When Na$_{3}$Li$_{2}$PuO$_{6}$ (space group No. 12) is calculated with r2SCAN+U, the mean Bader basin volume (Na) is 7.8 Å³, the mean Bader basin volume (Li) is 3.2 Å³, the mean Bader basin volume (Pu) is 12.9 Å³ and the mean Bader basin volume (O) is 15.4 Å³.
We ran r²SCAN on Ni$_{3}$Rh$_{7}$ (space group No. 12) and found that its mean Bader basin volume (Ni) is 10.4 Å³ and its mean Bader basin volume (Rh) is 14.1 Å³.
We ran r²SCAN on HfTiInC (space group No. 164) and found that its mean Bader basin volume (Hf) is 14.0 Å³, its mean Bader basin volume (Ti) is 10.5 Å³, its mean Bader basin volume (In) is 26.8 Å³ and its mean Bader basin volume (C) is 14.1 Å³.
When K$_{5}$CoO$_{2}$Te (space group No. 123) is calculated with r2SCAN+rVV10, the mean Bader basin volume (K) is 23.1 Å³, the mean Bader basin volume (Co) is 34.0 Å³, the mean Bader basin volume (O) is 17.7 Å³ and the mean Bader basin volume (Te) is 62.7 Å³.